Simulation summary

Ni-site Re in amorphous Ni₅₅W₄₅, averaged over the different sites by PBEsol on r2SCAN geometries (remark: not checked against measurements; a learned potential made the glass; only 2 sites gave a value; sites were chosen for an easy hop of the host's atom) => binding energy to a neighbouring Ni vacancy (positive if they attract) -0.03 eV
Ni-site Pt in amorphous Ni₅₅W₄₅, averaged over the different sites by PBEsol on r2SCAN geometries (remark: not checked against measurements; a learned potential made the glass; only 1 site gave a value; sites were chosen for an easy hop of the host's atom) => binding energy to a neighbouring Ni vacancy (positive if they attract) -0.06 eV, barrier to hop into a neighbouring Ni vacancy 2.09 eV
Ni-site Be in amorphous Ni₅₀Zr₅₀, averaged over the different sites by PBEsol on r2SCAN geometries (remark: not checked against measurements; a learned potential made the glass; only 2 sites gave a value; sites were chosen for an easy hop of the host's atom) => binding energy to a neighbouring Ni vacancy (positive if they attract) -0.06 eV, barrier to hop into a neighbouring Ni vacancy 0.50 eV